Computed values

acetylacetone (enol) adsorbed on Si(100)-(2×1), with one NH2 and one H on each dimer, and every NH2 on the same side of the row, coverage 0.85 per nm², reacted: 1 of its O on 1 Si, 1 of its C on 1 Si, inserted into a surface bond, and in the surface 1 Si-Si bond opened
functional: rev-vdW-DF2//r²SCAN+rVV10
remark: not checked against measurements; other products may be lower
reactive adsorption energy from the gas (negative if exothermic): -0.94 eV